## NH₂/NH-terminated β-Si₃N₄(0001) (6.0 NH₂ nm⁻², 6.0 NH nm⁻²), reaction N-SiH2Cl* + NH3 → N-SiH2(NH2)* + HCl (co-reactant's ligand exchange; following N-H* + SiH2Cl2 → N-SiH2Cl* + HCl; the grafted Si is bonded to one NH of the surface), 1.50 nm² cell
ωB97M-V//r²SCAN+rVV10 results
remark: r2SCAN+rVV10 missed its lab check on barriers
activation barrier (from the adsorbed state): 0.51 eV
transition-state energy (relative to the separated reactants): 0.21 eV
reverse barrier (from an intermediate): 0.25 eV
overall barrier (largest rise from any state to a later one, desorption included): 0.88 eV